DFT results

Q: What does PBE give for Ti2Mo4Co7 (R3m)?
A: The average DOS within approximately ±0.4 eV of the Fermi level is 1.267 states/eV per atom.